First-principles data

crystal  symmetry  system  method  result
PtAg3  Pm-3m  Sc substituting for Ag, 1 in 24  r²SCAN  lattice constant a 4.057 Å; mean distance from the doped site to its 12 nearest neighbours 2.861 Å; change in volume per atom 0.360 %
LaIr2PdAl4  R-3m, #166  Ni(Al) (13-fold site), 1 of 16 replaced  r²SCAN  lattice constant a 4.225 Å; lattice constant c 27.18 Å; mean distance from the doped site to its 13 nearest neighbours 2.766 Å; change in volume per atom -0.776 %